DFT results

Calculations on the N PKA in silicon nitride (Si3N4) (beta-Si3N4, struck atom on no threefold rotation axis, 3 bonds to Si, box of 182 atoms at 0 K, initial kinetic energy 29.7 eV directed along [-0.5 1 -0.5 -0.02], 62° from the vector to a bonded atom, N atom 4.8 Å ahead and 0.0 Å off the recoil line, single simulation) with r2SCAN molecular dynamics yield a potential energy over the perfect crystal's (at 25.64 fs) of 20.70 eV, a potential energy over the perfect crystal's (at 39.35 fs) of 24.37 eV, a potential energy over the perfect crystal's (at 60.17 fs) of 22.80 eV, a potential energy over the perfect crystal's (at 86.56 fs) of 18.28 eV, a potential energy over the perfect crystal's (at 131.6 fs) of 19.14 eV and a potential energy over the perfect crystal's (at 196.33 fs) of 18.32 eV.
Calculations on the Si PKA in silicon (Si) (Fd-3m, No. 227) (struck atom bonded to 4 Si, 18.8 eV transferred, single event, 144 atoms per cell, 0 K, initial momentum along [-0.49 -1 -0.87], 56° off the direction to a bonded atom, Si lying 3.6 Å downrange at a lateral offset of 1.4 Å) with HSE06 on r2SCAN geometries (remark: not checked against measurements) yield a potential energy over the perfect crystal's (at the trajectory's highest frame) of 15.29 eV.
Calculations on the O PKA in aluminum oxide (Al2O3) (corundum lattice, primary knock-on atom with 4 bonds to Al, 190-atom simulation cell at 0 K, initial velocity roughly 3° off one bond, towards the bond partner, 3° from the direction of a bonded neighbour and 120° to the c axis, impact parameter 0.1 Å for the Al atom 1.9 Å ahead, one run at a recoil energy of 42.8 eV) with RPBE on r2SCAN geometries (remark: not checked against measurements) yield a potential energy over the perfect crystal's (at the trajectory's highest frame) of 30.59 eV.
With PBEsol on r2SCAN geometries, we obtain for a recoiling O atom in MgO (Fm-3m) (bonded to 6 Mg, 184-atom cell at 0 K, kicked along [-0.24 -0.73 1], 37° from pointing at a bonded neighbour, on a line that passes 0.7 Å from the O atom 2.9 Å ahead, one trajectory after a recoil of 24.8 eV) (remark: not checked against measurements) a potential energy over the perfect crystal's (at the trajectory's highest frame) of 18.16 eV.